Q: What does r2SCAN+rVV10 give for HfCp(NMe2)3 adsorbed on bare α-quartz SiO2(0001), closed by siloxane bridges (coverage 0.70 × 10¹⁴ cm⁻², molecular state)?
A: The deformation energy of the surface is 0.01 eV, the deformation energy of the adsorbate is 0.07 eV, the interaction energy of the deformed adsorbate and surface is -0.71 eV and the nonlocal dispersion term of the adsorption energy is -0.55 eV.